Simulation summary

near-interface O vacancy in SiO₂/Si₃N₄, 4.1 Å into the amorphous SiO2 from interface 2, at a site bonded to 2 Si
functional: HSE06 hybrid DFT
remark: one site in one model; includes a wider rearrangement of the stack; not converged with the cell's size; this method missed its lab check
E(-1/-2) − EV, with EV of amorphous Si₃N₄: 2.18 eV
EC − Et (-1/-2, a-Si₃N₄): 2.26 eV
E(-1/-2) − EV, with EV of amorphous SiO₂: 4.54 eV
EC − Et (-1/-2, a-SiO₂): 2.94 eV